First-principles data

| compound | case | method | remark | segregation energy at the most stable site, relative to a substitutional site in bulk NiAl (negative = favorable segregation) [eV] |
|---|---|---|---|---|
| NiAl (CsCl prototype), Σ5 (310)[001] symmetric tilt GB, P on Al site | 1 solute atom per 0.78 nm² | DFT (r2SCAN) | not checked against measurements | -0.84 |